DFT-r2SCAN gives SnZnCs2Cl6 (#225) a band gap Eg neglecting spin-orbit coupling (r2SCAN) of 2.13 eV.